Computed values

crystal, case, method, remark, E_VBM − E_vac for the upper half of the slab [eV], "lowest unoccupied eigenvalue of the upper half of the slab, aligned to the vacuum level [eV]"
"Cl/diamond(100), coverage 11.9 Cl nm⁻², adsorbed on the clean 2×1 reconstruction with symmetric dimers", 1.01 nm² cell, r²SCAN+rVV10, r2SCAN+rVV10's magnetism here may be an artefact; this method missed its lab check on level shifts, -5.87, -3.33
"HCl-dosed β-Si3N4(0001) with 6.0 nm⁻² OH and 6.0 nm⁻² NH, at HCl coverage 1.3 nm⁻²", 1.50 nm² cell, r²SCAN+rVV10, "a rebuilt layer, which a real surface needn't reach; the starting surface has a lower form", -6.80, -1.52
"(0001) face of 4H-SiC with one H on each top Si atom, after adsorbing 3.1 HCl units per nm²", 0.98 nm² cell, r²SCAN+rVV10, "a rebuilt layer, which a real surface needn't reach; on the hexagonally stacked one of this polytype's two terraces; this method missed its lab check on level shifts", -6.15, -3.46
"Ge(111), with one H on each top Ge atom, after replacing 0.8 H per nm² by F", 1.25 nm² cell, r²SCAN+rVV10, this method missed its lab check on level shifts, -4.83, -4.04